* InAl<sub>5</sub> (#47), using the AgAl<sub>5</sub> cell parameters: r2SCAN average distance from each atom to its closest neighbor 2.695 Å, mean bond length between the In site and its 12 nearest neighbours 2.916 Å
* Ba<sub>2</sub>Au<sub>2</sub>CoO<sub>2</sub>Se<sub>2</sub> (#139), using the Ba<sub>2</sub>Ag<sub>2</sub>CoO<sub>2</sub>Se<sub>2</sub> cell parameters: PBEsol average distance from each atom to its closest neighbor 2.510 Å, mean bond length between the Au site and its 8 nearest neighbours 2.809 Å